| compound | case | method | remark | result |
|---|---|---|---|---|
| BH2 adsorbed on Rh(211) | - | RPBE//rev-vdW-DF2 | the same calculation in rev-vdW-DF2 missed its lab check | formation energy relative to BH3(g) and H2(g) -2.07 eV |
| adsorbed Co(CH3N(CH3)CH2CHN(CH3)CH3)Cl2 on the silicon-terminated (111) surface of CoSi2 | - | rev-vdW-DF2 | this method missed its lab check; a bond is so stretched that an adsorbate may be little more than its pieces; some starts fell apart, so it may be short-lived | ΔEf (vs. Co(s), CH4(g), NH3(g), HCl(g), H2(g)) 2.90 eV |
| NiCp adsorbed on Al/Ni-terminated NiAl(110) precovered with 1.8 Ni(Cp) per nm² | supercell area of 1.64 nm² | optB88-vdW//rev-vdW-DF2 | the same calculation in rev-vdW-DF2 missed its lab check on clean surfaces | formation energy referenced to solid Ni and gas-phase CH4 and H2 4.97 eV |
| fluorine incorporated in place of oxygen in an amorphous oxide of In, Ga and Zn in the atomic ratio 3:1:2 | site: O, original coordination: 3 In (2.09, 2.10, 2.15 Å), Fermi level: CBM, reference states: ½F2 and ½O2 | HSE06 (relaxed in HSE06) | a learned potential made the glass; not checked against measurements; one site in one model; in a larger cell the conduction band may take its electrons; includes a lasting rearrangement of the glass | E_f (q = -1) 0.16 eV |
| Ir(CH3C(O)CHC(CH2)O)(acac)2 adsorbed on Si-terminated IrSi(011) (axes b < a < c) | acac: acetylacetonate | RPBE//rev-vdW-DF2 | the same calculation in rev-vdW-DF2 missed its lab check | formation energy taking Ir(s), CH4(g), H2O(g) and H2(g) as the reference states 21.08 eV |
| SiF3 adsorbed on Ru(0001) | - | optB88-vdW//rev-vdW-DF2 | the same calculation in rev-vdW-DF2 missed its lab check | formation energy relative to HF(g), SiH4(g) and H2(g) -5.11 eV |
| one F atom replacing one O atom in amorphous In-Ga oxide (In:Ga atomic ratio 1:5) | EF = EC, relative to ½F2 and ½O2, O site bonded in the pristine host to Ga at 1.91, 2.06 and 2.07 Å and In at 2.33 Å | r²SCAN | a learned potential made the glass; not checked against measurements; one site in one model; in a larger cell the conduction band may take its electrons | E_f (q = -1) 0.90 eV |
| interstitial F in amorphous In-Ga-Zn oxide (In:Ga:Zn = 3:2:1) | at a site where it rests at charge -1 as a fluoride ion, with F bonded to Zn at 2.09 Å, In at 2.15 Å, In at 2.34 Å, Fermi level at the conduction band minimum, against ½F2 | HSE06 (relaxed in HSE06) | a learned potential made the glass; not checked against measurements; one site in one model | E_f (q = -1) -3.12 eV |
| Ta(CH3)2NCl2 adsorbed on the N-terminated (10-11) surface of ε-TaN | - | optB88-vdW//rev-vdW-DF2 | the same calculation in rev-vdW-DF2 missed its lab check; some starts fell apart, so it may be short-lived | ΔEf (vs. Ta(s), CH4(g), HCl(g), NH3(g), H2(g)) -4.90 eV |
| N occupying the oxygen site in underdense a-InGaZnO4 (ρ = 4.75 g cm⁻³) | where the host O had bonds of 1.84 Å to Ga and 2.04 and 2.11 Å to In, Fermi level at the bottom of the conduction band, with respect to 1/2 N2 and 1/2 O2 | r²SCAN | a learned potential made the glass; not checked against measurements, and a related check on crystals missed; a single hole may be bound too weakly; one site in one model | E_f (q = 0) 4.71 eV |
| N-vacancy defect near the interface between Si3N4 and Si(001) | 2.4 Å from interface 1 on the amorphous Si3N4 side, bonded to 3 Si atoms, EF at the valence-band top of Si, relative to molecular N2 | HSE | one site in one model; not checked against measurements | E_f (q = 0) 4.41 eV; E_f (q = -1) 4.63 eV |
| Al(EtCp)Cl adsorbed on Al-terminated RuAl(100) | - | rev-vdW-DF2 | this method missed its lab check | formation energy taking Al(s), CH4(g), HCl(g) and H2(g) as the reference states 4.56 eV |
| interstitial O in amorphous In-Zn oxide (In:Zn = 1:5) | at a site where it rests at charge 0 as a peroxide ion, with O bonded to In at 2.19 Å, Zn at 2.32 Å, and O bonded to Zn at 1.99 Å, Zn at 2.02 Å, In at 2.34 Å, Fermi level at the conduction band minimum, against ½O2 | HSE | a learned potential made the glass; not checked against measurements, and a related check on crystals missed; one site in one model; includes a lasting rearrangement of the glass | E_f (q = 0) 0.82 eV |
| SiClN(CH3)2 adsorbed on the Co/Si-terminated CoSi(100) surface | - | r²SCAN+rVV10//rev-vdW-DF2 | the same calculation in rev-vdW-DF2 missed its lab check; the slab's lower magnetic state isn't used | formation energy relative to CH4(g), NH3(g), SiH4(g), HCl(g) and H2(g) -0.93 eV |
| CH2CHC(ads) on NiSi2(111) with Si termination | - | rev-vdW-DF2 | this method missed its lab check | formation energy relative to CH4(g) and H2(g) 3.65 eV |
| CHOH adsorbed on the Al/Co-terminated CoAl(110) surface | - | optB88-vdW//rev-vdW-DF2 | the same calculation in rev-vdW-DF2 missed its lab check; some starts fell apart, so it may be short-lived | formation energy relative to CH4(g), H2O(g) and H2(g) 1.25 eV |
| CHNH adsorbed on N/Ti-terminated TiN(100) | - | r²SCAN+rVV10//rev-vdW-DF2 | the same calculation in rev-vdW-DF2 missed its lab check | formation energy relative to CH4(g), NH3(g) and H2(g) 1.94 eV |
| Cl on O's site in amorphous In-Zn oxide (In:Zn = 1:2) | at an O site originally bonded to Zn at 1.92 Å, Zn at 1.99 Å, Zn at 2.08 Å, In at 2.10 Å, Fermi level at the conduction band minimum, against ½Cl2 and ½O2 | r²SCAN | a learned potential made the glass; not checked against measurements; one site in one model | E_f (q = +1) 1.06 eV |
| AlH2 on W(110) | - | RPBE//rev-vdW-DF2 | the same calculation in rev-vdW-DF2 missed its lab check; some starts fell apart, so it may be short-lived | formation energy relative to Al(s) and H2(g) -1.29 eV |
| one N atom replacing one O atom in amorphous In-Ga oxide (In:Ga atomic ratio 1:2) | at an O site originally bonded to Ga at 1.79 Å, Ga at 1.83 Å, Fermi level at the conduction band minimum, against ½N2 and ½O2 | HSE | a learned potential made the glass; not checked against measurements, and a related check on crystals missed; a single hole may be bound too weakly; one site in one model | E_f (q = 0) 4.60 eV |
| SiOH adsorbed on Si-terminated tetragonal WSi2(112) | - | rev-vdW-DF2 | this method missed its lab check | formation energy relative to H2O(g), SiH4(g) and H2(g) -0.96 eV |
| H(ads) on Si-precovered, Si-terminated C54-TiSi2(111) (18.4 Si adatoms per nm²) | supercell area of 1.36 nm² | r²SCAN+rVV10//rev-vdW-DF2 | the same calculation in rev-vdW-DF2 missed its lab check on clean surfaces; the surface itself rearranges; the layer rearranges into a lower form than its reference; an adsorbed state may be short-lived; the layer is metastable | formation energy referenced to gas-phase H2 -0.94 eV; shift in adsorption energy vs. the clean surface (positive if weaker) -0.63 eV |
| SiC adsorbed on Al/Rh-terminated RhAl(110) | - | optB88-vdW//rev-vdW-DF2 | the same calculation in rev-vdW-DF2 missed its lab check | formation energy relative to CH4(g), SiH4(g) and H2(g) 2.11 eV |
| fluorine incorporated in place of oxygen in an amorphous oxide of In, Ga and Zn in the atomic ratio 2:1:2 | fourfold O site in the pristine host with Ga at 1.82 Å and In at 2.17, 2.27 and 2.31 Å, EF = EC, ½F2 and ½O2 as references | DD-PBE0 | a learned potential made the glass; not checked against measurements; one site in one model | E_f (q = +1) -0.21 eV |
| interstitial H in amorphous In-Ga-Zn oxide (In:Ga:Zn = 2:2:1) | mean over 3 sites with 2 In + 1 Ga around the hydroxyl's O, Fermi level at the conduction band minimum, against ½H2 | HSE | a learned potential made the glass; not checked against measurements | E_f (q = +1) -0.40 eV |
| CHCCHC adsorbed on the Al-terminated θ-CuAl2(001) surface | - | RPBE//rev-vdW-DF2 | the same calculation in rev-vdW-DF2 missed its lab check; the surface itself rearranges | formation energy relative to CH4(g) and H2(g) 6.86 eV |
| SiI2OCH3 adsorbed on Si-terminated ZrSi2(021) (axes c < a < b) | - | r²SCAN+rVV10//rev-vdW-DF2 | the same calculation in rev-vdW-DF2 missed its lab check | formation energy relative to CH4(g), H2O(g), SiH4(g), HI(g) and H2(g) -2.83 eV |
| O vacancy near the interface of a SiO2 layer on the polar faces of GaN | 1.8 Å into the amorphous SiO2 from interface 2, the N face, (000-1), of GaN against SiO2, at a site bonded to 1 Ga + 1 Si, Fermi level at the VBM of GaN, against O2 molecules | HSE | one site in one model; the defect moves or rebonds away from this site; not converged with the cell's size; not checked against measurements | E_f (q = +2) -0.18 eV; E_f (q = +1) 2.55 eV |
| CH3N(CH2)CCHN(CH2)CH2 on Ni-terminated delta-Ni2Si(100) (axes b < a < c) | - | rev-vdW-DF2 | this method missed its lab check | formation energy relative to CH4(g), NH3(g) and H2(g) 6.87 eV |
| Sc(CH3CH(CH2)CH3)I2 on the mixed Al/Sc termination of Al3Sc(111) | - | r²SCAN+rVV10//rev-vdW-DF2 | the same calculation in rev-vdW-DF2 missed its lab check | formation energy taking Sc(s), CH4(g), HI(g) and H2(g) as the reference states -3.31 eV |
| chlorine incorporated in place of oxygen in an amorphous oxide of In, Ga and Zn in the atomic ratio 1:1:2 | fourfold O site in the pristine host with Ga at 1.88 Å and Zn at 2.02, 2.07 and 2.08 Å, EF = EC, ½Cl2 and ½O2 as references | r²SCAN | a learned potential made the glass; not checked against measurements; one site in one model; may include the glass's own relaxation; in a larger cell the conduction band may take its electrons | E_f (q = -1) 4.00 eV |
| an O vacancy near the interface of Hf0.5Zr0.5O2/SiO2 on Si(001) | 2.8 Å into the amorphous Hf0.5Zr0.5O2 from interface 3, the second interface of SiO2 with Hf0.5Zr0.5O2, at a site bonded to 1 Hf + 3 Zr, Fermi level at the VBM of Si, against O2 molecules | HSE | one site in one model; not checked against measurements | E_f (q = +1) 5.73 eV; E_f (q = 0) 6.05 eV |